Simulation summary

Q: What does DFT-r2SCAN give for Ta₅VPt₂ (P-4m2, tetragonal) (antiferromagnetic order between adjacent (001) planes)?
A: The net spin moment is 0.00 μ_B/atom.

Q: What does MS1 give for Rb₂MnI₆ (Fm-3m, cubic) (constrained to the K₂MnI₆ lattice)?
A: The net spin moment is 0.33 μ_B/atom.

Q: What does DFT-PBEsol give for Hf6MnAsP (P-6) (spins ferromagnetic) (remark: doubtful)?
A: The net spin moment is 0.12 μ_B/atom.

Q: What does HLE16 give for Mn₂HgS₂Te (Imm2, orthorhombic) (remark: not the ground state)?
A: The net spin moment is 1.67 μ_B/atom.

Q: What does MS0 give for Pd4Ni (I4/mmm)?
A: The net spin moment is 0.48 μ_B/atom.

Q: What does DFT-PBEsol give for EuGaPb (P6₃/mmc, hexagonal)?
A: The net spin moment is 2.32 μ_B/atom.

Task: estimate the DFT-PBEsol result for Cs₂FeH₄ (I4/mmm, tetragonal).
Answer: net spin moment 0.29 μ_B/atom

Q: What does DFT-HSE06 give for CsPuCO₅ (P6₃/mmc, hexagonal)?
A: The net spin moment is 0.38 μ_B/atom.

Q: What does DFT-HSE06 give for CsMnSb (P4/nmm, tetragonal)?
A: The net spin moment is 0.00 μ_B/atom.

Task: estimate the optB88-vdW result for FeRh₆Pd (Pmm2, orthorhombic) (remark: not the ground state).
Answer: net spin moment 0.44 μ_B/atom

Q: What does DFT-r2SCAN give for Sc2Ni3MnGe4 (P-4m2) (remark: doubtful)?
A: The net spin moment is 0.37 μ_B/atom.

Q: What does DFT-PBEsol give for Sr₃MnN₃ (P6₃/m, hexagonal)?
A: The net spin moment is 0.17 μ_B/atom.